DFT results

1. BaCaPH in P63mc, hexagonal: mBJ hole mass (harmonic mean over directions) 2.215 m_e
2. AlIn3O6 in R3: DFT-HSE06 (remark: doubtful) hole mass (harmonic mean over directions) 1.550 m_e
3. ordered LiSr0.5Ca0.5As in P-3m1, trigonal: DFT-PBEsol hole mass (harmonic mean over directions) 0.193 m_e, shear modulus (Hill average) 36.51 GPa, Young's modulus (Hill average) 86.22 GPa, elastic constant C11 105.1 GPa, elastic constant C12 19.81 GPa
4. LiAlSiSe4 in I-4: DFT-PBEsol (remark: doubtful) hole mass (harmonic mean over directions) 0.605 m_e
5. LiAgGeO3 in P212121, orthorhombic: DFT-r2SCAN hole mass (harmonic mean over directions) 2.786 m_e, highest zone-centre vibration of the computed cell 817.9 cm⁻¹
6. Be2ZnCd3Te6 in P1: HISS hole mass (harmonic mean over directions) 0.339 m_e, shear modulus (Hill average) 24.30 GPa, Young's modulus (Hill average) 62.70 GPa, highest zone-centre vibration of the computed cell 457.1 cm⁻¹, energy of mixing from BeCd2Te3 and BeZn2Te3 in the Cc structure 4.321 meV/atom, Poisson's ratio (Hill average) 0.290
7. Ag2MgSnS3Se in Cm, monoclinic: DFT (LDA) (remark: doubtful: the gap is so narrow that the bands may be inverted) hole mass (harmonic mean over directions) 0.151 m_e
8. La2InS4Cl in C2/m, monoclinic: r2SCAN+D3(BJ)-ATM hole mass (harmonic mean over directions) 0.575 m_e
9. K3YI6 in R-3, rhombohedral: LAK hole mass (harmonic mean over directions) 0.904 m_e
10. KTlH2Br4 in I422, tetragonal: vdW-DF2 hole mass (harmonic mean over directions) 0.989 m_e
11. BeAg2I2Br2 in Fmm2, orthorhombic: DFT (LDA) (remark: doubtful) hole mass (harmonic mean over directions) 0.998 m_e
12. ordered K1.5Na0.5Te2O5 in Pm, monoclinic: SG4 hole mass (harmonic mean over directions) 2.686 m_e
13. LiThNS in R-3m: optPBE-vdW hole mass (harmonic mean over directions) 1.096 m_e, shear modulus (Hill average) 48.28 GPa, Young's modulus (Hill average) 122.3 GPa, elastic constant C11 164.5 GPa, elastic constant C12 75.03 GPa
14. CaYCuS3 in C2/m, monoclinic: DFT-r2SCAN (remark: doubtful) hole mass (harmonic mean over directions) 0.600 m_e
15. B2NP in Pmn21: WC hole mass (harmonic mean over directions) 0.373 m_e
16. ordered MgSe0.75Te0.25 in Cm, monoclinic: EV93 (remark: doubtful) hole mass (harmonic mean over directions) 0.693 m_e